First-principles data

[DSH] Mg3Y2O6 in R3m: calculated band gap Eg = 5.25 eV
[HSE06] MgHg3S4 in I-42m: calculated band gap Eg = 1.34 eV